Simulation summary

Within RPBE on rescaled r2SCAN geometries, He trapped at a vacancy in elemental tantalum (P42/mnm) (the lowest of the inequivalent Ta sites, He next to 2 Ta, including the vacancy's formation, He taken from He gas) (remark: not checked against measurements) is found to have a dissolution energy neglecting zero-point vibrations of 4.79 eV and a dissolution energy with r2SCAN zero-point correction of 4.85 eV.
Within PBEsol on r2SCAN geometries, a Ta dopant on an Al site in IrAl (Pm-3m) (remark: not checked against measurements; may not be converged with the cell's size) is found to have a solution energy of Ta relative to bulk Ta and bulk Al of 1.91 eV.